Computed values

Crystal, Space group, System, Functional, Remark, "Photon energy of vertical emission on hole capture at charge +4, if radiative [eV]", E_abs for hole photoemission to the valence band from q = +5 (vertical) [eV]
monoclinic hafnia, "P21/c, no. 14", "P_O, 3-coordinate O site, mean O–Hf bond length 2.08 Å, spin-only moments 0 μB (charge +5) and 1 μB (charge +4), charge +4 in a higher-lying local minimum", HISS, it has rearranged away from the named sites; one charge is never the lowest (negative U); an unsure charge correction; the host also self-traps holes; such values missed their lab check, 1.00, 5.25